First-principles data

According to r²SCAN, WMo₂Fe (Cmmm, No. 65) has a nearest-neighbour bond length d(Mo–Fe) of 2.61 angstrom and a shortest W–W bond length of 2.68 angstrom. According to r²SCAN, Eu₂Si₅N₈ (Pmn2₁, No. 31) has a nearest-neighbour bond length d(Si–N) of 1.67 angstrom and a nearest-neighbour bond length d(Eu–N) of 2.52 angstrom. At the r²SCAN level, Sc7In3N2 (Cmmm) shows a nearest-neighbour bond length d(Sc–N) of 2.20 angstrom and a nearest-neighbour bond length d(Sc–In) of 3.06 angstrom. According to r²SCAN+rVV10, ordered Rb₀.₅Na₀.₅HgSb (P3̄m1, No. 164) has a nearest-neighbour bond length d(Hg–Sb) of 2.81 angstrom, a nearest-neighbour bond length d(Na–Hg) of 3.25 angstrom and a nearest-neighbour bond length d(Rb–Sb) of 3.76 angstrom. According to r²SCAN, Zr₂PdSi₂ (C2/m, No. 12) has a shortest Si–Si bond length of 2.36 angstrom, a nearest-neighbour bond length d(Pd–Si) of 2.40 angstrom and a nearest-neighbour bond length d(Zr–Si) of 2.73 angstrom. According to r²SCAN+rVV10, La6SiAs2S3 (C2/m) has a nearest-neighbour bond length d(La–Si) of 3.00 angstrom, a nearest-neighbour bond length d(La–S) of 3.01 angstrom and a nearest-neighbour bond length d(La–As) of 3.02 angstrom. According to r²SCAN+rVV10, GdSbSe (P4/nmm) has a shortest Sb–Sb bond length of 2.93 angstrom and a nearest-neighbour bond length d(Gd–Se) of 2.94 angstrom. According to r²SCAN, YAgHgCd (F4̄3m, No. 216) has a nearest-neighbour bond length d(Ag–Cd) of 3.04 angstrom, a nearest-neighbour bond length d(Y–Ag) of 3.04 angstrom and a nearest-neighbour bond length d(Y–Hg) of 3.04 angstrom. According to r²SCAN, K₂PbSc₂O₆ (C2/m, No. 12) has a nearest-neighbour bond length d(Sc–O) of 2.12 angstrom, a nearest-neighbour bond length d(Pb–O) of 2.17 angstrom and a nearest-neighbour bond length d(K–O) of 2.72 angstrom. At the r²SCAN level, Er₂Mg (I4/mmm, No. 139) shows a nearest-neighbour bond length d(Er–Mg) of 3.31 angstrom. According to r²SCAN+rVV10, Ba₆S₅I (C2/m, No. 12) has a nearest-neighbour bond length d(Ba–S) of 3.04 angstrom and a nearest-neighbour bond length d(Ba–I) of 3.43 angstrom. According to r²SCAN+rVV10, ordered Cs₀.₅Rb₀.₅Se₀.₅S₀.₅ (P3m1, No. 156) has a nearest-neighbour bond length d(Se–S) of 2.28 angstrom, a nearest-neighbour bond length d(Rb–S) of 3.30 angstrom and a nearest-neighbour bond length d(Cs–S) of 3.60 angstrom. At the r²SCAN level, Mg₂AlO₂(BO₃) (Pbam, No. 55) shows a nearest-neighbour bond length d(B–O) of 1.36 angstrom, a nearest-neighbour bond length d(Al–O) of 1.88 angstrom and a nearest-neighbour bond length d(Mg–O) of 1.97 angstrom. According to r²SCAN, Y₃RhPd₂ (P4/mmm, No. 123) has a nearest-neighbour bond length d(Y–Rh) of 2.97 angstrom and a nearest-neighbour bond length d(Y–Pd) of 3.01 angstrom. At the r²SCAN level, Ba2PbB6O12 (R-3) shows a nearest-neighbour bond length d(B–O) of 1.32 angstrom, a nearest-neighbour bond length d(Pb–O) of 2.55 angstrom and a nearest-neighbour bond length d(Ba–O) of 2.78 angstrom. According to r²SCAN, Hf2Co3CuAl2 (P3m1) has a shortest Co–Co bond length of 2.39 angstrom, a nearest-neighbour bond length d(Co–Al) of 2.48 angstrom, a nearest-neighbour bond length d(Cu–Al) of 2.50 angstrom and a nearest-neighbour bond length d(Hf–Co) of 2.64 angstrom. According to r²SCAN, Na2TbScSe4 (P2/m) has a nearest-neighbour bond length d(Sc–Se) of 2.75 angstrom, a nearest-neighbour bond length d(Tb–Se) of 2.85 angstrom and a nearest-neighbour bond length d(Na–Se) of 2.96 angstrom. At the r²SCAN+rVV10 level, NaZnSbSe₃ (P2₁/m, No. 11) shows a nearest-neighbour bond length d(Zn–Se) of 2.46 angstrom, a nearest-neighbour bond length d(Sb–Se) of 2.59 angstrom and a nearest-neighbour bond length d(Na–Se) of 3.00 angstrom. At the r²SCAN+rVV10 level, LiTl₂MgCl₅ (Cmc2₁, No. 36) shows a nearest-neighbour bond length d(Li–Cl) of 2.28 angstrom, a nearest-neighbour bond length d(Mg–Cl) of 2.46 angstrom and a nearest-neighbour bond length d(Tl–Cl) of 3.05 angstrom. According to r²SCAN, Hf₂Ni₃IrSi₄ (P4̄m2, No. 115) has a nearest-neighbour bond length d(Ni–Si) of 2.19 angstrom, a nearest-neighbour bond length d(Ir–Si) of 2.35 angstrom and a nearest-neighbour bond length d(Hf–Si) of 2.83 angstrom. At the r²SCAN level, SrCa2Pd2 (P4/mbm) shows a shortest Pd–Pd bond length of 2.82 angstrom, a nearest-neighbour bond length d(Ca–Pd) of 3.08 angstrom and a nearest-neighbour bond length d(Sr–Pd) of 3.15 angstrom. According to r²SCAN, Rb₂AlHF₄ (P4/mmm, No. 123) has a nearest-neighbour bond length d(Al–F) of 1.80 angstrom, a nearest-neighbour bond length d(Al–H) of 1.81 angstrom and a nearest-neighbour bond length d(Rb–F) of 2.89 angstrom. At the r²SCAN level, Sr₂Pd₃CuAs₄ (P4̄m2, No. 115) shows a nearest-neighbour bond length d(Pd–As) of 2.52 angstrom, a nearest-neighbour bond length d(Cu–As) of 2.57 angstrom and a nearest-neighbour bond length d(Sr–As) of 3.34 angstrom. According to r²SCAN+rVV10, C₁₀H₁₇N₅O₅ (P2₁, No. 4) has a nearest-neighbour bond length d(H–O) of 0.97 angstrom, a nearest-neighbour bond length d(H–N) of 1.02 angstrom, a nearest-neighbour bond length d(C–H) of 1.08 angstrom, a nearest-neighbour bond length d(C–O) of 1.24 angstrom, a nearest-neighbour bond length d(C–N) of 1.32 angstrom and a shortest C–C bond length of 1.37 angstrom.